According to hybrid DFT (HSE06), Ba4Li3AgAs4 (barium lithium silver arsenide) (Imm2, orthorhombic) (same cell size and shape as Ba4Li3AgP4) has a calculated energy band gap of 1.2 eV.
At the hybrid DFT (HSE06) level, Al2 K1 Na1 Po3 Te1 (C2, monoclinic) shows a crystallographic density D_x of 5.503 g/cm3, an average nearest-neighbor distance ⟨d_NN⟩ of 2.902 Å, a lattice parameter along the a axis of 7.042 Å, a b-axis lattice constant of 12.24 Å, a unit-cell edge length c of 7.008 Å and an angle between the a and c axes of the conventional cell of 119.6 °.
According to rVV10, GaI (gallium monoiodide) (C2/m, monoclinic) has an atomic volume of 38 Å^3/atom.
At the hybrid DFT (HSE06) level, NbCo4Al (F-43m) (+0.75% uniaxial strain along [001]) shows a calculated energy band gap of 0.0 eV.
According to DFT (r2SCAN), CuAu-type copper indium diselenide ((001) in-plane biaxial strain of +1.5%) has an ε_zz (z normal to the (001) plane) of -1.995 %.
At the DD-RSH-CAM level, Ca3SiO5 (tricalcium silicate) (P-43m, cubic) (same cell size and shape as Ca3GeO5) shows a calculated direct gap E_g,dir of 6.528 eV.
At the r²SCAN+SOC level, Al3 In1 N3 Sb1 (Pm, monoclinic) shows an electronic density of states near the Fermi level (within about 0.2 eV) of 0.142 states/eV per atom.
According to DFT (PBEsol), IrCuAl2 intermetallic (P-6m2, hexagonal) has a resistivity ρ at 300 K of 17 micro-ohm cm.
At the PET-OMat-S (machine-learned potential) level, Sc3S2 (R-3m) (+4.5% shear strain between [11-20] and [0001]) (remark: without LO-TO splitting) shows a highest optical phonon frequency at Γ of 341 cm-1.
According to DFT (PBEsol), TiVCo2As2 (titanium vanadium cobalt arsenide) (P-4m2, tetragonal) has a lowest q = 0 optical phonon frequency ν_opt (minus sign if imaginary) of 146.6 cm-1.
According to DFT (PBEsol), B2 Mn2 Si1 (Cmmm, orthorhombic) ((001) in-plane biaxial strain of -0.8%) (remark: without LO-TO splitting) has a highest optical phonon frequency at Γ of 982 cm-1.
At the BLYP level, Li2MgBr2Cl2 (Cmmm) (remark: doubtful) shows a direction-averaged hole mass m_h (harmonic mean) of 1.137 mₑ.